Calculated properties

RPBE//rev-vdW-DF2 gives the reaction Ru(acac)3(g) + 1/2 Si2H6(g) → RuSi(s) + 3 CH3CHO(g) + 3 C2H4(g) + 3 CO(g) (acac: acetylacetonate) (remark: this method missed its lab check, putting depositions too far uphill) an electronic reaction energy of 2.30 eV, a reaction free energy with each gas at 1 bar (200 °C) of -4.02 eV, a reaction free energy with each gas at 1 bar (300 °C) of -5.23 eV and a reaction free energy with each gas at 1 bar (400 °C) of -6.43 eV.
LAK on r2SCAN geometries predicts that a Zn atom (bonded to 4 O; 2.70 Å from the defect) at interstitial H (charge -1; as a hydroxyl; nearest metals Ga at 2.4 Å, Ga at 2.5 Å, Zn at 2.6 Å, Zn at 2.7 Å and In at 2.8 Å) in amorphous In-Ga-Zn oxide (In:Ga:Zn = 1:3:2) (remark: such values missed their lab check; a learned potential made the glass; metals trap two of the electrons, and in HSE06 such forms are almost never as stable as charge +1) has a quadrupole coupling C_Q of ⁶⁷Zn of -29.8 MHz.